Computed values

* BiAgS in Pnma: PET-OMat-S (machine-learned potential) formation enthalpy -0.07 eV atom⁻¹
* InSc3N4 in I4/mmm: PET-OMat-S (machine-learned potential) (remark: without LO-TO splitting) highest optical phonon frequency at Γ 509 cm^-1
* La2Ga3Ge in Pmm2: PET-MAD-S 1.6 (machine-learned potential) (remark: without LO-TO splitting) highest optical phonon frequency at Γ 250 cm^-1
* Al2Ge4O11 in P-1, cell parameters taken from Al2Si4O11: r²SCAN+D3(BJ) lowest zone-center optical phonon frequency (negative if imaginary) 43.92 cm^-1
* AlAgY in P-62m: SevenNet-0 (machine-learned potential) average volume per atom 21.5 Å^3/atom
* Ga6N2P3As in P3m1, (0001) biaxial strain, ε = +2%: r²SCAN mean density of states in a window of roughly ±0.4 eV centred on EF 0.046 states/eV per atom, strain energy per atom 9.034 meV per atom, mean in-plane normal stress in the tension-positive convention 3.977 GPa
* SrIr2As2 in I4/mmm: SevenNet-0 (machine-learned potential) (remark: without LO-TO splitting) highest optical phonon frequency at Γ 220 cm^-1
* Al4InSbAs4 in R3m, (11-20) biaxial strain, ε = -0.5%: HSE06 a-axis lattice constant 4.133 Å, c lattice constant 50.62 Å, ρ_calc 4.269 g cm⁻³, mean distance to the closest neighbouring atom 2.488 Å, distance from antimony to the closest atom in its first coordination shell 2.590 Å, distance from Sb to its farthest first-shell neighbor 2.650 Å